{"compound": "amorphous phase of In-Ga-Zn-O with 1:3:2 cation stoichiometry", "system": "O atom (bonded to 2 In and 2 Ga; to 1 In and 2 Ga without the defect; 3.43 Å from the defect) at an O vacancy (charge +2; the missing O was bonded to 3 Ga and 1 Zn; nearest metals Ga at 2.1 Å, Ga at 2.3 Å, Ga at 2.3 Å, Zn at 2.4 Å and Ga at 3.0 Å)", "method": "r²SCAN", "remark": "such values missed their lab check; a learned potential made the glass", "¹⁷O quadrupole coupling C_Q (eQV_zz/h) [MHz]": 3.86, "asymmetry parameter η of the electric field gradient tensor": 0.53}
{"compound": "h-BN", "space_group": "P63/mmc", "system": "B on N's site next to Mg on B's site, at the measured lattice, charge +2, spin 1/2, about Cs symmetry, nucleus: B with 3 N at 1.53 to 1.62 Å, part of the defect and with the most spin", "method": "HSE06", "remark": "the sign means little, as η is near 1", "boron-11 quadrupole coupling constant (QCC) [MHz]": -0.78, "ηQ": 0.99}
{"compound": "amorphous SiBCN with 8 at.% H (Si₂₈B₂₄N₅₄C₈H₁₀ model)", "system": "reaction Si-N + HBr → Si-Br + H-N of one molecule with one Si-N bond, at one 1.69 Å bond picked as typical, with the attacked Si bonded to 3 N and 1 C, and the leaving N to 1 H and 2 Si at angles of 110° and 123° to the bond, in the product", "method": "r²SCAN+rVV10", "remark": "the glass is a bond-switching model; other bonds change too; the molecule splits at another bond first", "atoms-in-molecules (AIM) charge on the Si undergoing attack [e]": 2.94, "AIM charge on the departing nitrogen atom [e]": -1.66, "Bader charge of the bromine from the molecule [e]": -0.73, "transferred-H Bader charge [e]": 0.43}
{"compound": "diamond (carbon)", "system": "Mg_C-Hᵢ, M_tot = 1 μ_B at q = 0, M_tot = 0 μ_B at q = -1", "method": "DD-r²SCAN", "remark": "such values missed their lab check", "photoluminescence linewidth at 0 K for recombination of a conduction-band electron with the defect in charge state 0 [eV]": 0.28, "PL FWHM (0 K, hole capture, initial charge -1) [eV]": 0.24}
{"compound": "regular O atom (as a self-trapping site) near the interface of amorphous HfO2 on amorphous InGaZn4O7", "system": "distance to interface 2 = 3.6 Å, in a-HfO₂, Hf coordination number 3", "method": "HSE06", "remark": "one site in one model; shallow levels aren't counted", "stable charge state at the a-InGaZn₄O₇ VBM [e]": 2, "thermodynamically stable charge state for EF at the a-InGaZn₄O₇ CBM [e]": 0.00}
{"compound": "amorphous HfO₂ bearing 6.7 fluorine atoms per square nanometer", "system": "surface Hf atom (bonded to 5 O and F, and to F of the adsorbate; 3.4 Å below the adsorbate-free surface's top heavy atom) beside intact adsorbed CHF3, surface coverage 0.84 nm⁻²", "method": "HSE06 ΔSCF on r²SCAN+rVV10 geometries", "remark": "its lab check passed, but had no case like this; one small patch, and a learned potential made the glass; the surface is metastable, as it has a lower form; its calibration, in a metal, may not carry over; less sure for a transition metal in a compound", "BE(Hf 4f7/2) relative to E_vac of the surface prior to adsorption (single-line experimental calibration) [eV]": 22.67}
{"compound": "amorphous InGaZnO4 with 6.9 OH per nm²", "system": "band of the umbrella of CH3 bonded to C (3 modes per cell) at the reacting site before the step O-SiH2(NHtBu)* + H2O → O-SiH2(OH)* + tBuNH2 (earlier: SiH2(NHtBu)2 binds at O-H and loses NHtBu as tBuNH2), 1.2 nm² cell", "method": "rev-vdW-DF2", "remark": "such values missed their lab check in r2SCAN+rVV10; one small patch, and a learned potential made the glass", "mean harmonic wavenumber weighted by IR intensity [1/cm]": 1356}
{"compound": "freestanding (100)-oriented HfO₂ thin film 6 cation layers thick, cut from the ferroelectric orthorhombic Pca2_1 phase", "system": "c-polar, 1×2 surface cell (51 Å²), clean faces, 1 La_Hf + 1 F_O, both at the second cation layer", "method": "r²SCAN on r²SCAN+rVV10 geometries", "remark": "not checked against measurements", "solution energy of La taking up hexagonal La₂O₃ and HF and giving off monoclinic HfO₂ and H₂O [eV per La]": -0.405, "change in the vacuum level difference across the slab relative to the undoped slab (surface closer to the dopants minus surface farther away) [eV]": -0.33}
{"compound": "the second intermediate in the aqueous cleavage of the Si-Si bond of SiF-Si at a corner of a ten-atom cage cut from silicon and capped with H, as on a (111) face (a cluster model of silicon) by NH2O⁻", "system": "3 further explicit waters, etchant at 1 mol/L, associative path; at this point: with the bond broken and a new group on the center", "method": "B3LYP-D4/C-PCM", "Si-Si bond distance (bond to the leaving group) [Å]": 4.322}
{"compound": "osmium (Os)", "space_group": "P6₃/mmc", "system": "indium diffusing by the vacancy mechanism, substituting for Os, as a complex with a vacant Os site", "method": "optB86b-vdW on r²SCAN geometries", "remark": "not checked against measurements", "migration energy in the (001) plane [eV]": 3.20, "upper bound on the migration barrier for three-dimensional diffusion [eV]": 3.34, "energy of the highest solute–vacancy exchange transition state above the lowest-energy solute–vacancy pair [eV]": 1.10, "solute–vacancy binding energy (positive = attractive) [eV]": 0.75}
{"compound": "adsorbate-free β-Si₃N₄(101̄0)", "system": "surface Si atom (bonded to 3 N; 0.1 Å below the adsorbate-free surface's top heavy atom; one of 2 alike) beside reacted WF6 (split into F4W (on N) and 2 × F (on Si)), surface coverage 0.76 nm⁻²", "method": "r²SCAN ΔSCF on r²SCAN+rVV10 geometries", "remark": "its lab check passed, but had no case like this; other products may be lower", "BE(Si 2p3/2) relative to E_vac of the surface prior to adsorption (single-line experimental calibration) [eV]": 108.43, "Si 2p3/2 chemical shift referenced to the substrate's own Si 2p3/2 line [eV]": 1.04, "initial-state part of BE(Si 2p3/2) − BE(substrate Si 2p3/2) [eV]": 1.05, "final-state term of ΔEB(Si 2p3/2) relative to the substrate peak [eV]": -0.01}
{"compound": "α-cristobalite SiO2(101) with 4.9 single silanols per nm²", "system": "band of the symmetric Si-C stretch of CH3 bonded to Si (mixed with the symmetric Si-O stretch of O bonded to two Si; one mode per cell) at the reacting site before the step O-SiMe3* + AlMe3 → O-AlMe2* + SiMe4 (earlier: SiMe3(NMe2) binds at O-H and loses NMe2 as HNMe2), 1.6 nm² cell", "method": "PBEsol", "remark": "such values missed their lab check in r2SCAN+rVV10; less sure, as it couples to atoms that were held", "harmonic vibrational frequency [1/cm]": 586}